1. diamond cubic Si [Fd-3m, No. 227], substitutional iron dopant (Fe_Si), charge +1, spin 3/2, about Cs symmetry, nucleus: Si with 3 Si at 2.33 to 2.37 Å and 1 Fe at 2.36 Å, 2.36 Å from the atom with the most spin: PBEsol on HSE06 geometries (remark: not fully relaxed; another electronic state than HSE06's; may be spin-contaminated; not a gapped ground state in this method; sensitive to the k-mesh; the isotropic part lacks core polarization) isotropic ²⁹Si hyperfine parameter A_iso -2.11 MHz, ²⁹Si dipolar hyperfine coupling T (A∥ = a_iso + 2T) -4.48 MHz
2. 4H-SiC, oxygen-vacancy pair (O_C–V_C), 4H polytype, charge +1, spin 1/2, on the hexagonal site of C and the quasi-cubic site of C, about Cs symmetry, nucleus: Si with 3 C at 1.87 to 1.91 Å and 1 Si at 2.62 Å, with the most spin, mean of 2 alike: hybrid DFT (HSE06) (remark: the isotropic part lacks core polarization) isotropic ²⁹Si hyperfine parameter A_iso -221 MHz, ²⁹Si dipolar hyperfine coupling T (A∥ = a_iso + 2T) -30.1 MHz
3. β-Si3N4, hydrogen-oxygen pair (H_i–O_i), charge 0, spin 1/2, about C1 symmetry, nucleus: Si with 4 N at 1.72 to 1.74 Å, 3.04 Å from the atom with the most spin: DD-PBE0 on HSE06 geometries (remark: this charge is never the stable one; the isotropic part lacks core polarization) isotropic ²⁹Si hyperfine parameter A_iso 2.20 MHz, ²⁹Si dipolar hyperfine coupling T (A∥ = a_iso + 2T) -0.41 MHz